Computed values

[MS1] hexagonal TaTi2N3 [P63mc, hexagonal] (remark: doubtful: it includes the strain energy of another functional's geometry): energy of formation = -1.1 eV per atom